Computed values

formula & space group & theory & remark & ΔE$_{mix}$ vs. I$\bar{4}$ AgCuZnSiSe$_{4}$ and I$\bar{4}$ AgCuZnSiTe$_{4}$ [meV per atom] \\
\hline
AgCuSe$_{2}$SiTe$_{2}$Zn & P1, #1 & rev-vdW-DF2 & doubtful: it includes the strain energy of another functional's geometry & 9.665 \\